Computed values

We ran PBEsol+DMFT on Zn₃NbAu₄ (space group P4/mmm, tetragonal) and found that its maximum long-time d-shell magnetic moment in the paramagnetic phase is 0.154 μ_B, its maximum short-time (τ = 0) d-shell moment is 1.773 μ_B and its quasiparticle mass renormalization is 1.070.

We ran PBEsol+DMFT on Cr₃Fe (space group Pm-3n, cubic) and found that its maximum long-time d-shell magnetic moment in the paramagnetic phase is 0.618 μ_B, its maximum short-time (τ = 0) d-shell moment is 1.965 μ_B and its quasiparticle mass renormalization is 1.469.

When Sc₆CoSe₂ (space group P-62m, hexagonal) is calculated with PBEsol+DMFT, the maximum long-time d-shell magnetic moment in the paramagnetic phase is 0.168 μ_B, the maximum short-time (τ = 0) d-shell moment is 1.436 μ_B and the quasiparticle mass renormalization is 1.048.

When D019 WCo₃ (space group P6₃/mmc, hexagonal) (-1.2% biaxial strain in the (0001) plane) is calculated with PBEsol+DMFT, the maximum long-time d-shell magnetic moment in the paramagnetic phase is 0.198 μ_B, the maximum short-time (τ = 0) d-shell moment is 1.446 μ_B and the quasiparticle mass renormalization is 1.480.

When TiBi (space group Pm-3m) is calculated with PBEsol+DMFT, the maximum long-time d-shell magnetic moment in the paramagnetic phase is 0.478 μ_B, the maximum short-time (τ = 0) d-shell moment is 1.763 μ_B and the quasiparticle mass renormalization is 1.387.

When YCuO₃ (space group R-3c, rhombohedral) (+0.8% biaxial strain in the (0001) plane) is calculated with PBEsol+DMFT, the maximum long-time d-shell magnetic moment in the paramagnetic phase is 0.120 μ_B, the maximum short-time (τ = 0) d-shell moment is 0.948 μ_B and the quasiparticle mass renormalization is 1.339.

When Fe₃GeO₄ (space group I-42m, tetragonal) is calculated with PBEsol+DMFT (remark: not the ground state), the maximum long-time d-shell magnetic moment in the paramagnetic phase is 3.799 μ_B and the maximum short-time (τ = 0) d-shell moment is 3.832 μ_B.

We ran PBEsol+DMFT on MnBSn (space group P2₁/m, monoclinic) and found that its maximum long-time d-shell magnetic moment in the paramagnetic phase is 0.910 μ_B, its maximum short-time (τ = 0) d-shell moment is 2.189 μ_B and its quasiparticle mass renormalization is 2.118.

We ran PBEsol+DMFT on CoPt₇ (space group Fm-3m, cubic) (+2% biaxial strain in the (001) plane, other dimensions held) and found that its maximum long-time d-shell magnetic moment in the paramagnetic phase is 1.922 μ_B and its maximum short-time (τ = 0) d-shell moment is 2.028 μ_B.

We ran PBEsol+DMFT on ZrNi8 (space group I4/mmm) and found that its maximum long-time d-shell magnetic moment in the paramagnetic phase is 0.206 μ_B, its maximum short-time (τ = 0) d-shell moment is 1.028 μ_B and its quasiparticle mass renormalization is 1.870.

When RuSi₂ (space group P4/mmm, tetragonal) is calculated with PBEsol+DMFT, the maximum long-time d-shell magnetic moment in the paramagnetic phase is 0.058 μ_B, the maximum short-time (τ = 0) d-shell moment is 1.395 μ_B and the quasiparticle mass renormalization is 1.080.

When Co4Ni (space group Immm) (-2% biaxial strain in the (100) plane) is calculated with PBEsol+DMFT, the maximum long-time d-shell magnetic moment in the paramagnetic phase is 0.724 μ_B, the maximum short-time (τ = 0) d-shell moment is 1.591 μ_B and the quasiparticle mass renormalization is 2.051.

We ran PBEsol+DMFT on MnPd₂Al₄ (space group R-3m, rhombohedral) and found that its maximum long-time d-shell magnetic moment in the paramagnetic phase is 2.075 μ_B and its maximum short-time (τ = 0) d-shell moment is 2.642 μ_B.

We ran PBEsol+DMFT on VTe₂ (space group P6₃mc, hexagonal) and found that its maximum long-time d-shell magnetic moment in the paramagnetic phase is 0.922 μ_B, its maximum short-time (τ = 0) d-shell moment is 2.111 μ_B and its quasiparticle mass renormalization is 1.884.

We ran PBEsol+DMFT on NbIr₂Al₆ (space group Fmmm, orthorhombic) and found that its maximum long-time d-shell magnetic moment in the paramagnetic phase is 0.327 μ_B, its maximum short-time (τ = 0) d-shell moment is 1.683 μ_B and its quasiparticle mass renormalization is 1.153.

When Ti3Mg5 (space group Pmmm) is calculated with PBEsol+DMFT, the maximum long-time d-shell magnetic moment in the paramagnetic phase is 0.776 μ_B, the maximum short-time (τ = 0) d-shell moment is 1.956 μ_B and the quasiparticle mass renormalization is 1.723.